Within MS-B86bl, a V_Si (q = 0) center (site 4 of 4) in NbW3Si8 (#123) (48-atom cell) is found to have a DOS near E_F (about ±0.4 eV) of 0.292 states/eV per atom.
Cr4AgZnSe8 (#216) was studied in r²SCAN, where its DOS near E_F (about ±0.4 eV) equals 0.306 states/eV per atom, its spin polarization near E_F equals 48.84 % and its highest spin moment of any atom equals 3.029 Bohr magnetons.
Within r²SCAN, a N_As (q = 0) center (site 1 of 2) in Al4NAs3 (#5) (48-atom cell) is found to have a DOS near E_F (about ±0.4 eV) of 0.118 states/eV per atom.
Within PET-OMat-S (machine-learned potential), Ir2Ni3 (R-3m) (remark: without LO-TO splitting) is found to have a maximum zone-center phonon frequency (no LO-TO splitting) of 263 1/cm.